r2SCAN+rVV10 run on tetragonal (P42/nmc) HfO2 co-doped with 6.25 at.% La and 6.25 at.% Nb (cation basis), on a (001) polar-phase template at 0% epitaxial strain, in its own energetically favored orientation, one Hf28La2Nb2O64 quasirandom configuration (remark: not checked against measurements; the tetragonal cell is distorted, and is tetragonal only on average) finished: mean optical dielectric constant = 4.81
HSE06 run on monoclinic (P21/c) HfO2 with Nb on 3.12% of cation sites and N on 1.56% of anion sites, no applied stress, one SQS realization with cell contents Hf31NbO63N (remark: not checked against measurements) finished: mean optical dielectric constant = 4.36